With mBEEF, we obtain for Se(P) in In3GaPSb3 (R3m, rhombohedral) (1 in every 4 substituted) (remark: doubtful: it includes the strain energy of another functional's geometry) a substitution energy E_sub of -0.22 eV.

With DFT (r2SCAN), we obtain for Pb(Sn) in calcium orthostannate (Pbam, orthorhombic) (1 in every 4 substituted) a substitution energy E_sub of 2.60 eV.